DFT results

A surface Cu atom (bonded to 9 Cu, and to Cl of the adsorbate; level with the adsorbate-free surface's top heavy atom; one of 3 alike) beside reacted SiHCl3 (split into Cl2HSi (on Cu) and Cl (on Cu)) on adsorbate-free Cu(111) (coverage 1.14 × 10¹⁴ cm⁻²) was studied in r2SCAN+rVV10 (remark: other products may be lower), where its smallest bond length d(Cu–Cu) equals 2.50 Å, its max. Cu-Cu bond distance equals 2.58 Å and its substrate–adsorbate bond distance d(Cu–Cl) equals 2.39 Å.